Compound, Space group, Functional, Log moment slope with log volume, Hydrostatic bulk modulus [GPa]
LuFe4B, "P6/mmm, no. 191", DFT-r2SCAN, 0.76, 158
SrCrMnP2, "I-4m2, no. 119", DFT-r2SCAN, 0.50, 57.4